Calculated properties

Compound  Space group  Case  Method  Remark  Result
rhombohedral Hf₂MnCo₃  #166  -  DFT-r2SCAN  -  D(E) averaged from about 0.2 eV below to about 0.2 eV above EF 0.623 states/eV per atom; spin polarisation near the Fermi level -23.67 %; largest single-site spin moment (m_max) 2.856 μB
In₂Si₂P₃Br₃  -  freestanding sheet  DFT (LDA)  doubtful  electron affinity 4.32 eV
rhombohedral Al₅Ga₂P₆As  #160  -  DFT-HSE06  -  V/N 20.8 Å³ per atom
C2H6Mg  P21/c  -  HSE06+D3(BJ)  -  V/N 8.2 Å³ per atom